Calculated properties

## the fcc Rh(001) / 6.9 F atoms per nm² / fcc Rh(001) junction, listed from the bottom up, close-packed rows parallel
r2SCAN meta-GGA results
remark: this method missed its lab check; an idealized interface; it has moments that may be an artifact
work of separation at the weakest cut: 2.63 J/m²